{"formula": "CH2NH2 on the (111) surface of molybdenum", "xc": "rev-vdW-DF2", "remark": "this method missed its lab check", "ΔE_form with CH4, NH3 and H2 gases as the energy reference [eV]": 0.05}
{"formula": "C2H5 adsorbed on Ru(10-15)", "xc": "rev-vdW-DF2", "remark": "this method missed its lab check", "formation energy relative to CH4(g) and H2(g) [eV]": 0.47}